According to SevenNet-l3i5+D3(BJ) (machine-learned potential), Al1 Lu1 O6 Y2 [R-3] has a cell volume per atom of 12.1 Å³ per atom.
According to DFT (r2SCAN), Zn4Se3Te [P3m1] has a cell volume per atom of 24.2 Å³ per atom.
At the mBEEF level, Sb1 Sc2 Se1 [P4/mmm] shows a cell volume per atom of 23.1 Å³ per atom.
At the DFT (PBEsol) level, Fr2CsHF2 [C2/m] shows a cell volume per atom of 28.9 Å³ per atom.